Computed values

1. LaRh$_{2}$(110) (Fd$\bar{3}$m) deposited on CaZrO$_{3}$(100) (Pnma): r2SCAN+rVV10 (remark: this method failed a lab check: work of separation) work of separation (WoS) 1.98 J/m²
2. ZrN/Si(111) Schottky junction: DFT-r2SCAN interfacial energy 1.48 J/m²
3. MoSi$_{2}$/AlGaN$_{2}$(000$\bar{1}$) Schottky junction: DFT-r2SCAN interfacial energy 2.25 J/m²
4. BAs(110) (F$\bar{4}$3m) deposited on Al$_{2}$O$_{3}$(01$\bar{1}$2) (R$\bar{3}$c): r2SCAN+rVV10 work of separation (WoS) 1.12 J/m², minimum interfacial distance 1.50 Å, interface dipole Δ 1.91 eV